First-principles data

formula & space group & system & functional & result \\
\hline
Pb5STeSe3 & Imm2 & - & DFT (PBEsol) & formation energy -0.49 eV per atom \\
LiScC$_{2}$O$_{6}$ & R$\bar{3}$ & germanium incorporated on the carbon sublattice (GeC), 1-in-8 replacement & r2SCAN meta-GGA & calculated widest gap near the Fermi level 3.982 eV; calculated gap between filled and empty levels 3.982 eV \\
Ni$_{5}$Sn$_{7}$ & I4mm & indium incorporated on the tin sublattice (InSn) (site 3 of 3), 1-in-21 replacement & DFT (PBEsol) & density of states within about 0.4 eV of the Fermi level 0.431 states/eV per atom \\
CaLa$_{3}$InSnGe$_{4}$ & Pm & - & r2SCAN meta-GGA & volume 26.1 Å³ per atom \\